Computed values

formula  space group  system  functional  result
Zr3SiO8  I-42m  constrained to the Zr3GeO8 lattice  HSE06+BSE  lowest direct exciton binding energy 0.739 eV; first bright exciton energy EX 5.267 eV; RI at 589 nm (incl. excitons) 2.203
CsRbGeBr4  I4mm  (110)-plane biaxial strain: +2%, cell clamped out of plane  DFT-PBEsol  E(ε) − E(0) 3.387 meV per atom; average in-plane stress (tensile positive) 0.696 GPa
Ba2Ag  Amm2  -  PET-OMat-S (machine-learned potential)  V/N 49 Å^3/atom
LaHfN2  R-3m  -  DFT-r2SCAN  V/N 14 Å^3/atom
InGa3P3Sb  P3m1  at 1 gigapascals  DFT-PBEsol  V/N 23 Å^3/atom
HfZn2Ge  P4/mmm  -  PET-MAD-S 1.6 (machine-learned potential)  incompressibility 110 GPa
BaZrCu  P4/nmm  constrained to the BaZrPt lattice  optB88-vdW  DOS within ~0.2 eV of EF 1.283 states/eV per atom
CdZn4S5  R3m  -  PET-OMAD-S (machine-learned potential)  lowest zone-centre optic mode frequency (negative when imaginary) 38.17 cm-1; directionally averaged lattice thermal conductivity κL at 300 K 11.96 W/mK; lattice thermal conductivity κ⊥ (normal to c) at 300 K 13.67 W/mK; c-axis lattice thermal conductivity at 300 K 8.537 W/mK; average κL at 300 K (isotopically pure) 12.76 W/mK